Within rSCAN, CuAl2PSe2 in F222 is found to have a direction-averaged hole mass mh (harmonic mean) of 0.541 m_0. A neutral vacancy on the Ti sublattice in MgTiO3 in #2 (30-atom cell) was studied in optB88-vdW, where its net spin magnetic moment per cell equals 4 μ_B and its highest spin magnetic moment among all atomic sites equals 0.975 μ_B. Within HSE06, the (0 1 0) CsRbO2Cl surface in #8 (9.7 Å film) is found to have an ionization energy of 4.40 eV. Within r2SCAN, Te substituting for As (site 2 of 4) in Al3B3As4Sb2 in P3m1 (1 in 12) is found to have a substitutional energy of 0.85 eV. Within r2SCAN, a thin film exposing the (100) face of MnCoSn4 (about 10 Å thick, with Al for the outermost Sn) (remark: doubtful) is found to have a work function of 4.12 eV. Within PBEsol, a neutral vacancy on the O sublattice (next to 1 Ta and 1 Ti) in K3TiTa2O9 in #164 (30-atom cell, from the pure elements) is found to have a defect formation enthalpy ΔHf of 0.16 eV. Within vdW-DF3-opt2, a 2D form of WMoS2Se2 in #26 (1 layer) (remark: doubtful: it includes the strain energy of another functional's geometry) is found to have a ΔEf of -0.77 eV/atom. Within r2SCAN, a neutral vacancy on the Sn sublattice in Y3RuAl3Sn2 in #157 (27-atom cell) is found to have an average displacement of first-nearest-neighbor atoms away from the defect site of -0.021 Å and a maximum host-atom displacement of 0.063 Å. Ge3Si5 in #121 was studied in r2SCAN, where its calculated largest Eg near the Fermi energy equals 0.698 eV and its calculated gap between the highest occupied and lowest unoccupied levels equals 0.698 eV. A neutral native N interstitial in Mg4Ga2N in #141 (28-atom cell, from the pure elements) was studied in r2SCAN, where its defect formation enthalpy ΔHf equals -0.44 eV. Bi substituting for Ca in SrCaNb2O6 in I-42m (1 in 4) was studied in r2SCAN, where its substitutional energy equals 6.06 eV. Y3Pd2Ga in #123 was studied in PBEsol, where its volume per atom equals 21.2 Å3/atom. A neutral Zr-on-W antisite in HfZrW2C4 in C2/m (32-atom cell, from the pure elements) was studied in MS-PBEl (remark: doubtful: it includes the strain energy of another functional's geometry), where its defect formation enthalpy ΔHf equals -1.92 eV. Within PET-MAD-S 1.6 (machine-learned potential), MgZn4S4Te in #160 is found to have a B0 of 64 GPa. the (1 1 0) AgBSe2 surface in #122 (8.0 Å film) was studied in r2SCAN+D3(BJ)-ATM, where its calculated electronic band gap equals 1.97 eV. Measurements on bulk OsP4 (h, triclinic, P-1) find a band gap of 0.6 eV (powder, 450 to 500 K, thermal gap, twice the resistivity activation energy, resistivity vs temperature). Within HISS, the (010) surface of alpha-OsP4 in P21/c (4.7 Å film) is found to have a calculated lowest direct band-gap energy E_dir of 1.155 eV. A neutral native O interstitial in WOI3 in #136 (40-atom cell) was studied in r2SCAN+rVV10, where its DOS near EF (about ±0.4 eV) equals 0.516 states/eV per atom. the (0 0 1) YRh4Ge2 surface in #136 (5.8 Å film) was studied in PBEsol, where its surface energy σ equals 2.18 J/m2. Ni2InSn2 in #59 was studied in TM (remark: doubtful), where its DOS near EF (about ±0.2 eV) equals 0.341 states/eV per atom. Mn6Fe6Co2Ni in Cm was studied in MEAM (force field), where its shear sound speed (polycrystalline) equals 2.535 km/s and its θD from elastic constants equals 372.6 K. Within r2SCAN+rVV10, In on the Ru site (14-fold site) in Ru2PtNiAl4 in #99 (1 in 8) is found to have a DOS near EF (about ±0.4 eV) of 0.301 states/eV per atom. Within r2SCAN, InTeS2 in #166 is found to have a DOS near EF (about ±0.2 eV) of 0.341 states/eV per atom and an average vF of 5.403 10⁵ m/s. Within SG4, the (100) surface of V5Ir in Cmmm (8.5 Å film) is found to have a work function of 4.78 eV. The (110) surface of VSnS4 in Imma (7.4 Å film) was studied in LDA (remark: doubtful), where its spin polarisation near the Fermi level equals 52.18 %.